Calculated properties

We ran transition-state theory on ωB97M-V//r²SCAN+rVV10 on triisobutylaluminium adsorbed on amorphous SiO2 with 4.1 OH per nm² (1.45 nm² cell) (remark: not checked against measurements; one patch of a glass that a learned potential made; the slab has a lower form) and found that its Arrhenius activation energy for molecular desorption (250 °C) is 1.43 eV, its common logarithm of k_des in s⁻¹ for the molecularly adsorbed species leaving intact at 150 °C is 2.5, its common logarithm of k_des in s⁻¹ for the molecularly adsorbed species leaving intact at 250 °C is 5.8, its common logarithm of k_des in s⁻¹ for the molecularly adsorbed species leaving intact at 350 °C is 7.9 and its common logarithm of k_des in s⁻¹ for the molecularly adsorbed species leaving intact at 450 °C is 9.5.
When H2O adsorbed on a full inhibitor layer of benzaldehyde (bound by benzaldehyde → C7H5O* + ½ H2; 2.0 per nm²) on clean W(110) (1.48 nm² surface unit cell) is calculated with transition-state theory on r²SCAN+rVV10 (remark: this method missed its lab check on layers' densities and losses; includes a rearrangement of the surface), the Arrhenius activation energy for molecular desorption (250 °C) is 0.45 eV, the log10 of the prefactor of molecular desorption in s⁻¹ at 250 °C is 16.3, the common logarithm of k_des in s⁻¹ for the molecularly adsorbed species leaving intact at 150 °C is 11.0, the common logarithm of k_des in s⁻¹ for the molecularly adsorbed species leaving intact at 250 °C is 12.0, the common logarithm of k_des in s⁻¹ for the molecularly adsorbed species leaving intact at 350 °C is 12.7 and the common logarithm of k_des in s⁻¹ for the molecularly adsorbed species leaving intact at 450 °C is 13.2.